Computed values

wurtzite AlN, Sn atom occupying an Al lattice site, charge 0, spin 1/2, about Cs symmetry, nucleus: N with 4 Al at 1.89 to 1.90 Å, 3.49 Å from the atom with the most spin by r²SCAN on HSE06 geometries (remark: this charge is never the stable one) -> ¹⁴N nuclear quadrupole coupling constant -0.08 MHz, spin-up minus spin-down electron count in the atom's Voronoi cell 0.015 electrons
orthorhombic HfO2 (space group Pca2_1), complex of a N atom occupying an O lattice site and interstitial H, charge +1, spin 1/2, on the O site with 3 Hf at a mean 2.10 Å, about C1 symmetry, nucleus: N with 1 H at 1.02 Å and 3 Hf at 2.13 to 2.49 Å, part of the defect and with the most spin by r²SCAN on HSE06 geometries (remark: this charge is never the stable one; the electron may be partly the host's own; the sign means little, as η is near 1) -> ¹⁴N nuclear quadrupole coupling constant -4.32 MHz
BN (space group F-43m), Be on B's site next to Be on B's site, charge -1, spin 1/2, about C2v symmetry, nucleus: N with 4 B at 1.55 to 1.57 Å, 2.47 Å from the atom with the most spin, mean of 4 alike by r²SCAN on HSE06 geometries -> ¹⁴N nuclear quadrupole coupling constant 0.23 MHz, spin-up minus spin-down electron count in the atom's Voronoi cell 0.028 electrons
wurtzite GaN (space group P63mc), Mn on Ga's site next to Zn on Ga's site, charge 0, spin 3/2, about Cs symmetry, nucleus: N with 1 Mn at 1.81 Å, 2 Ga at 1.97 Å and 1 Zn at 2.13 Å, 1.81 Å from the atom with the most spin by r²SCAN on HSE06 geometries -> ¹⁴N nuclear quadrupole coupling constant 1.15 MHz, spin-up minus spin-down electron count in the atom's Voronoi cell -0.061 electrons
sinoite (Si2N2O), Bi atom occupying a Si lattice site, charge -2, spin 1/2, about C1 symmetry, nucleus: N with 2 Si at 1.64 Å, 2.65 Å from the atom with the most spin by DD-PBE0 on HSE06 geometries (remark: this charge is never the stable one; the sign means little, as η is near 1) -> ¹⁴N nuclear quadrupole coupling constant -1.11 MHz
diamond-cubic Ge (space group Fd-3m), N-vacancy complex, at the measured lattice, charge 0, spin 1/2, about Cs symmetry, nucleus: N with 3 Ge at 1.94 to 1.95 Å, part of the defect, 4.35 Å from the atom with the most spin by r²SCAN on HSE06 geometries (remark: probably depends on the cell's size; sensitive to the k-mesh) -> ¹⁴N nuclear quadrupole coupling constant -4.31 MHz, spin-up minus spin-down electron count in the atom's Voronoi cell 0.004 electrons
beta-Ga2O3 (space group C2/m), Mg on Ga's site next to N on O's site, charge +3, spin 1/2, on the O site with 3 Ga at a mean 1.91 Å and the Ga site with 6 O at a mean 2.00 Å, about C1 symmetry, nucleus: N with 2 O at 1.34 Å and 1 Ga at 2.17 Å, part of the defect and with the most spin by r²SCAN on HSE06 geometries -> ¹⁴N nuclear quadrupole coupling constant 4.48 MHz, spin-up minus spin-down electron count in the atom's Voronoi cell 0.620 electrons
rutile GeO2 (space group P4_2/mnm), complex of a N atom occupying an O lattice site and a N atom occupying an O lattice site, charge -1, spin 1/2, about C1 symmetry, nucleus: N with 3 Ge at 1.82 to 1.83 Å, part of the defect, 2.7 Å from the atom with the most spin by r²SCAN on HSE06 geometries -> ¹⁴N nuclear quadrupole coupling constant -3.46 MHz, spin-up minus spin-down electron count in the atom's Voronoi cell 0.123 electrons
beta-Si3N4, Ir atom occupying a Si lattice site, charge 0, spin 1/2, about Cs symmetry, nucleus: N with 2 Si at 1.69 to 1.71 Å and 1 Ir at 1.97 Å, 1.97 Å from the atom with the most spin, mean of 2 alike by r²SCAN on HSE06 geometries -> ¹⁴N nuclear quadrupole coupling constant -2.62 MHz, spin-up minus spin-down electron count in the atom's Voronoi cell 0.097 electrons
monoclinic InGaZnO4 (space group P2/m), complex of a N atom occupying an O lattice site and a N atom occupying an O lattice site, Ga and Zn ordered in rows, charge +1, spin 1/2, on the O site with 2 Ga and 2 Zn at a mean 1.99 Å and the O site with 2 Ga and 2 Zn at a mean 1.99 Å, about C2h symmetry, nucleus: N with 1 N at 1.39 Å, 1 Ga at 1.85 Å and 2 Zn at 2.27 to 2.29 Å, part of the defect and with the most spin, mean of 2 alike by r²SCAN on HSE06 geometries (remark: the sign means little, as η is near 1) -> ¹⁴N nuclear quadrupole coupling constant -3.29 MHz